Calculated properties

crystal & symmetry & system & method & remark & result \\
\hline
h-BN & P63/mmc & C on B's site next to Mg on B's site & DFT-HSE06 & - & ε(+/0) − E$_{v}$ 1.05 eV; donor ionization energy (+/0) 4.51 eV \\
Ba$_{3}$Hf$_{2}$O$_{7}$ & I4/mmm & V$_\text{O}$, Wyck. 2b, frac. coords. 0 0 0.5 & r2SCAN with HSE06 band edges & further charges may be stable & ε(2+/+) − E$_{v}$ 3.31 eV; E$_{c}$ − ε(2+/+) 1.87 eV; ε(+/0) − E$_{v}$ 4.34 eV; donor ionization energy (+/0) 0.85 eV \\